First-principles data

r2SCAN+rVV10 run on platinum silicide Pt3Si2 [R-3m, #166] finished: volume = 16.1 A^3/atom